Q: What does DFT (PBEsol) give for monoclinic (P21/c) HfO2 with Gd on 6.25% of the cation sites and compensating vacancies on 1.56% of the O sites (stress-free, one quasi-random Hf30Gd2O63 cell) (remark: not checked against measurements)?
A: The shortest axis of the pseudocubic unit cell is 5.137 Å, the second-longest pseudocubic lattice parameter is 5.188 Å and the longest edge of the pseudocubic cell is 5.302 Å.

Task: estimate the r2SCAN+rVV10 result for the reaction AsH3(g) → AsH2* + H* (dissociative adsorption; AsH2 goes to the Al atom and H to the As atom) at two bonded surface atoms (bare Al and bare As) on unpassivated clean AlAs(110) surface (1.36 nm² surface cell).
Answer: net Bader charge of the reacting Al atom at the saddle point 2.07 e and net Bader charge of the reacting H atom at the saddle point -0.30 e

Task: estimate the B2GP-PLYP-D3(BJ)//ωB97X-D3(BJ) result for the reaction SiHFCl(g) + e⁻ → SiHF⁻(g) + Cl(g) (remark: not checked against measurements).
Answer: Eth (thermochemical, 0 K) 2.72 eV

Q: What does DFT (r2SCAN) give for a P interstitial defect (P_i) in diamond-cubic germanium (ground-state configuration along the migration path) (remark: a rival form or path lies close; this method missed its lab check)?
A: The relaxation volume at charge +1, Fermi level at the top of the valence band is 27.0 Å3 and the relaxation volume for q = +1, EF at the CBM is 34.5 Å3.

Q: What does transition-state theory on rev-vdW-DF2//r2SCAN+rVV10 give for H2 adsorbed on a full inhibitor layer of aniline (bound by aniline + OH* → C6H6N* + H2O; 3.6 per nm²) on wurtzite CoO(0001) with 5.7 bridging OH per nm² (a model of native cobalt oxide) (1.40 nm² supercell) (remark: r2SCAN+rVV10 missed its lab check on layers' densities and losses; includes a rearrangement of the surface; the reference surface relaxed to a lower form; this method nearly closes the oxide's gap)?
A: The log10 of the molecular desorption rate constant in s⁻¹ at 150 °C is 12.1, the log10 of the molecular desorption rate constant in s⁻¹ at 250 °C is 12.3, the log10 of the molecular desorption rate constant in s⁻¹ at 350 °C is 12.5 and the log10 of the molecular desorption rate constant in s⁻¹ at 450 °C is 12.6.

Task: estimate the DFT (r2SCAN) result for an In atom (bonded to 6 O; 2.69 Å from the defect) at interstitial H (charge +1; as a hydroxyl; nearest metals Zn at 2.4 Å, Zn at 2.4 Å, In at 2.7 Å, In at 3.4 Å and Ga at 3.5 Å) in amorphous indium gallium zinc oxide with an atomic ratio of In:Ga:Zn = 2:2:1 (remark: such values missed their lab check, which had only other elements; a learned potential made the glass; the sign means little, as η is near 1).
Answer: C_Q(¹¹⁵In) -131 MHz and electric-field-gradient (EFG) asymmetry η 0.90

Q: What does r2SCAN+rVV10 give for Pca2₁ ZrO2 with 6.25% Ge on the cation sites ((001) film, 0% biaxial strain, one Zr30Ge2O64 SQS) (remark: not checked against measurements)?
A: The a is 5.296 Å, the lattice parameter b is 5.042 Å and the lattice constant c is 5.069 Å.

Q: What does RPBE ΔSCF on r2SCAN+rVV10 geometries give for a surface Rh atom (bonded to 9 Rh, and to O of the adsorbate; 0.1 Å above the adsorbate-free surface's top heavy atom; one of 2 alike) beside intact adsorbed acetylacetone (enol) on bare Rh(111) (coverage 1.01 per nm²) (remark: its lab check passed, but had no case like this)?
A: The rhodium 3d5/2 electron binding energy below the Fermi level after calibration against a single experimental peak is 306.85 eV and the Rh 3d5/2 core-level shift with respect to the substrate line is -0.37 eV.

Task: estimate the hybrid DFT (HSE06) result for a Mn-on-Zn substitution (Mn_Zn) in indium gallium zinc oxide (ZnInGaO4) (R3m) (remark: less sure for a partly filled d or f shell; a charge may not be stable; the host's gap may be too narrow; this method missed its lab check).
Answer: (3+/2+) charge transition level above the VBM 0.49 eV, (3+/2+) charge transition level below the CBM 2.55 eV, (2+/+) charge transition level above the VBM 0.72 eV and (2+/+) charge transition level below the CBM 2.32 eV

Q: What does ωB97M-V//ωB97X-D3(BJ) give for the gas-phase dissociation As(iPr)Cl2⁺ → As(iPr)Cl + Cl⁺ (remark: not checked against measurements)?
A: The dissociation energy D_0 is 7.29 eV.

Task: estimate the RPBE on r2SCAN+rVV10 geometries result for (0001)-oriented wurtzite Al0.67Sc0.33N between short-circuited (001)-oriented TiN electrodes (ferroelectric: 8 cation layers, single domain, ordering: zigzag minority-cation chains, electrodes: rock-salt TiN strained to the ferroelectric, interfaces: abrupt) (remark: not checked against measurements; the electrode is strained by up to 5.6%; a band edge is near the Fermi level in r2SCAN+rVV10, so carriers may spill into the film).
Answer: out-of-plane electric field Ez inside the film (negative if antiparallel to P) -5.6 MV/cm

Q: What does B3LYP-D4/C-PCM with no outer waters give for CoCl2(H2O)4⁺ (aq) (singlet with an octahedral ligand arrangement) (remark: a closed shell was kept, though an open one is lower)?
A: The r(O–H) for the most positive H is 0.975 Å, the E_ZPE is 280.5 kJ mol⁻¹ and the co-ordination number of the cobalt centre is 6.

Q: What does DFT (PBEsol) give for randomly placed Ti vacancies in Al3Ti (I4/mmm) (D022 structure, 12.0 per 100 lattice sites, or 48% of the Ti sites) (remark: many defects may have changed form on relaxing; a cell changed shape, which a film might not allow)?
A: The r.m.s. atomic displacement √⟨u²⟩ relative to the lattice sites is 0.18 Å and the largest principal strain against the perfect crystal at equal volume (in any cell, uncertain by up to 2 points) is 6.2 %.

Task: estimate the rev-vdW-DF2//r2SCAN+rVV10 result for SiF4 adsorbed on bare Si(100), with buckled dimers (p(2×2)) (coverage 0.85 per nm², intact) (remark: the same calculation in r2SCAN+rVV10 missed its lab check; at best metastable, as a reacted form is lower in r2SCAN+rVV10).
Answer: adsorption energy E_ads (negative = exothermic) -0.27 eV

Q: What does r2SCAN on r2SCAN+rVV10 geometries give for an F atom (in F4H2MoN; bonded to Mo; accepting an H bond from N; one of 3 alike) of the adsorbed product of the step N-MoF5* + NH3 → N-MoF4(NH2)* + HF (earlier: MoF6 binds at N-H and loses F as HF) on β-Si3N4(0001) with 6.0 NH2 and 6.0 NH per nm² (coverage 0.67 per nm²) (remark: the product may have lower forms)?
A: The ground-state partial charge on F from Bader analysis is -0.67 e, the F Bader charge (core-hole state, incl. hole charge) is 0.01 e, the increase in the adsorbate's Bader electron population with the core hole (an overestimate of the charge transfer) is 0.23 and the range of initial-state F 1s core-level shifts among like atoms (max − min) is 0.55 eV.

Task: estimate the dielectric-dependent range-separated hybrid r2SCAN result for Sn-site As in free-standing 1T-SnS2 single layer (remark: the defect holds the carrier little better than the perfect sheet does; such values missed their lab check).
Answer: (2+/+) charge transition level above the VBM -0.15 eV, (2+/+) charge transition level below the CBM 3.73 eV and defect level ε(+2/+1) with respect to the vacuum level -8.17 eV